First-principles data

Bi4S3Se3, sheet by GGA-PBE -> electron affinity (EA) 5.24 eV
orthorhombic Ga2AlAs3 in Imm2, orthorhombic, (001) biaxial strain, ε = +1.6% by GFN1-xTB (tight binding) -> V/N 23.5 A^3/atom
tetragonal ordered InSb0.5As0.5 in P-4m2, tetragonal, [001] axis strained uniaxially by +3% by r2SCAN meta-GGA -> V/N 32.1 A^3/atom
trigonal SiSSe in P3m1, trigonal by optB88-vdW -> heat of formation -0.45 eV atom⁻¹